amorphous oxide with a metal composition of In:Ga:Zn = 10:1:1, O atom (of those within 4 Å) whose 1s level changes most at an O vacancy (charge +2); LAK ΔSCF on r2SCAN geometries (remark: not checked against measurements; a learned potential made the glass; some sites aren't minima in HSE06; some sites include a lasting rearrangement of the glass); 1-sigma scatter of the oxygen 1s core-electron binding energy shift (ΔCEBE) across 33 sites: 0.42 eV
a-Ga2O3, hydroxyl's O at an O vacancy holding two H (charge +2); r2SCAN ΔSCF (remark: a learned potential made the glass); 1-sigma scatter of the oxygen 1s core-electron binding energy shift (ΔCEBE) across 8 sites: 0.44 eV
amorphous In-Ga-O with In:Ga = 2:1, O atom (of those within 4 Å) whose 1s level changes most at interstitial H (charge -1); LAK ΔSCF on r2SCAN geometries (remark: not checked against measurements; a learned potential made the glass; some sites aren't minima in HSE06; some sites include a lasting rearrangement of the glass; most sites probably have a lower form); 1-sigma scatter of the oxygen 1s core-electron binding energy shift (ΔCEBE) across 32 sites: 0.38 eV
amorphous In-Zn-O with In:Zn = 1:3, O atom (of those within 4 Å) whose 1s level changes most at an O vacancy (charge +2); HSE06 ΔSCF on r2SCAN geometries (remark: not checked against measurements; a learned potential made the glass; some sites include a lasting rearrangement of the glass); 1-sigma scatter of the oxygen 1s core-electron binding energy shift (ΔCEBE) across 34 sites: 0.39 eV